Calculated properties

With GFN1-xTB (tight binding), we obtain for ordered AgBr0.5Cl0.5 (P4/mmm) a VRH shear modulus G of 8.76 GPa, an aggregate Young's modulus Y (VRH) of 24.99 GPa, an alloy formation enthalpy from the Fm-3m parent compounds AgBr and AgCl of -3.246 meV per atom, a ν_VRH of 0.426, a longitudinal acoustic velocity (polycrystalline average) of 3.409 km s⁻¹ and a transverse acoustic velocity vT in polycrystalline form of 1.225 km s⁻¹. With PET-MAD-S 1.6 (machine-learned potential), we obtain for ZrGe2Si3N8 (Pm) a VRH shear modulus G of 32.04 GPa, an aggregate Young's modulus Y (VRH) of 91.00 GPa, a highest Γ-point phonon frequency of the simulation cell of 1036 cm-1, a ν_VRH of 0.420, a longitudinal acoustic velocity (polycrystalline average) of 7.412 km s⁻¹ and a transverse acoustic velocity vT in polycrystalline form of 2.752 km s⁻¹. Calculations on PbCdSnTe2Se (Cm) with PET-OMat-S (machine-learned potential) yield a VRH shear modulus G of 13.41 GPa, an aggregate Young's modulus Y (VRH) of 33.92 GPa, a highest Γ-point phonon frequency of the simulation cell of 135.3 cm-1, an alloy formation enthalpy from the Cm parent compounds PbCdSnTe3 and PbCdSnSe3 of 9.471 meV per atom, a ν_VRH of 0.265 and a longitudinal acoustic velocity (polycrystalline average) of 2.475 km s⁻¹. Calculations on Mg2InGa3O8 (R-3m) with SevenNet-l3i5 (machine-learned potential) yield a VRH shear modulus G of 65.86 GPa, an aggregate Young's modulus Y (VRH) of 172.5 GPa, a highest Γ-point phonon frequency of the simulation cell of 624.1 cm-1, an alloy formation enthalpy from the Fd-3m parent compounds MgGa2O4 and MgIn2O4 of 23.52 meV per atom, a ν_VRH of 0.309 and a longitudinal acoustic velocity (polycrystalline average) of 6.771 km s⁻¹.